Calculated properties

| compound | case | theory | remark | result |
|---|---|---|---|---|
| Zn at the coincidence interface of Cu(111) with Ta-terminated WC-type TaN(0001) | one solute atom per 0.66 nm², matched at 4:3 surface cells, rotated by 30°, TaN strained by -0.6% and -0.6% | DFT (r2SCAN) | not checked against measurements; an idealized interface, with no sites tried inside the TaN; the host has moments that may be an artifact; the conductor would break within itself first | solute segregation energy to the free Cu fracture surface relative to a substitutional site in bulk Cu (negative if bound) -0.25 eV |
| ferroelectric o-phase (Pca21) HfO2 (001) layer between two grounded Ti-terminated TiN (111) contacts | abrupt monodomain MFM stack, ferroelectric of 6 cation layers, rs-TiN strained to its lattice, P with respect to cubic fluorite | r2SCAN+rVV10 | not checked against measurements | minimum in-plane principal strain applied to the electrode to match the film (positive for tension) 0.7 %; highest eigenvalue of the in-plane strain tensor of the electrode matched to the film (tension positive) 1.0 % |
| amorphous SiO2 slab bearing 4.1 OH per square nanometer of surface | band of the Mo-Cl stretch of Cl bonded to Mo (mixed with the skeletal bend at Mo bonded to three Cl and two O; one mode per cell) at the reacting site after the step O-H* + O-MoCl4* → (O)2MoCl3* + HCl (earlier: MoCl5 binds at O-H and loses Cl as HCl), 1.5 nm² supercell | rev-vdW-DF2 | one small patch, and a learned potential made the glass; the product may have lower forms | average length of the stretching bonds 2.298 Å |
| polar orthorhombic (Pca21) ZrO2 with Al on 6.25% of the cation sites and compensating vacancies on 1.56% of the O sites | (001) thin film under -2% epitaxial strain, equal biaxial, one Zr30Al2O63 SQS supercell, single-domain, Cartesian 1 along the longest lattice vector of the polar cell, 3 along +P with fluorite as the zero of polarization | DFT (LDA) | not checked against measurements; functionals disagree widely | piezoelectric tensor element e33 -0.74 C/m2 |
| adsorbed SiH2OH on Si-terminated tetragonal WSi2(112) | - | rev-vdW-DF2 | this method missed its lab check; some starts fell apart, so it may be short-lived | ΔE_form with H2O, SiH4 and H2 gases as the energy reference -1.70 eV |
| reaction AlH(hfac)* → Al(hfac)* + H* on Ir(111) | hfac: hexafluoroacetylacetonate | harmonic transition-state theory on rev-vdW-DF2 | this method missed its lab check on barriers; a bond is so stretched that an adsorbate may be little more than its pieces; the barrier may be far too high, as the path may not begin at the reactant's lowest pose | decadic logarithm of the forward rate coefficient in s⁻¹ at 200 °C 7.8; decadic logarithm of the forward rate coefficient in s⁻¹ at 300 °C 8.6; decadic logarithm of the forward rate coefficient in s⁻¹ at 400 °C 9.2 |
| step HCOOH* + Cl* → HCOO* + HCl* on Mo(110) with a preadsorbed Cl coverage of 8.0 nm⁻² | 1.12 nm² surface supercell | rev-vdW-DF2 | this method missed its lab check on clean surfaces' barriers; the layer rearranges into a higher form than its reference, and a lower one may exist; the barrier may be far too high, as the path may not begin at the reactant's lowest pose | activation barrier from reactants adsorbed at infinite separation 1.32 eV |
| low-density non-crystalline InGaZnO4 (mass density 4.75 g/cm³) | O atom (of a hydroxyl; neighbours Zn at 2.21 Å (which has 4 O), In at 2.26 Å (6 O), In at 2.43 Å (6 O); H at 0.973 Å; 0.97 Å from the defect) at interstitial H (charge +1; as a hydroxyl; nearest metals Zn at 2.6 Å, In at 2.6 Å, In at 2.7 Å, Ga at 3.3 Å and Ga at 3.6 Å) | LAK ΔSCF on r2SCAN geometries | a learned potential made the glass; includes a lasting rearrangement of the glass; without the cell's charged background, about 0.2 eV higher per unit of positive charge | ΔBE(O 1s) relative to the O mean in the defect-free film 1.72 eV |